Calculated properties

ZrTl6 (space group Fm-3m) | hybrid DFT (HSE06) (remark: doubtful) | density of states within about 0.2 eV of the Fermi level: 0.501 states/eV per atom
C2H5N3O3 (space group Cc, no. 9), under 2 GPa pressure | rVV10 (remark: doubtful) | hole mass (harmonic mean over directions): 3.418 m_e